Simulation summary

| compound | space group | theory | remark | result |
|---|---|---|---|---|
| Co$_{5}$FeS$_{8}$ | F$\bar{4}$3m, No. 216 | DFT-r2SCAN | may be too low, without LO-TO splitting | highest phonon frequency 402 cm-1 |
| ZnCo$_{3}$F$_{8}$ | C222, No. 21 | r²SCAN+U | - | highest phonon frequency 501 cm-1; highest longitudinal phonon frequency at gamma 501 cm-1; mean phonon frequency 265 cm-1; Debye temperature of the mean phonon frequency 508 K; widest phonon gap 0 cm-1; zero point energy 49.2 meV/atom |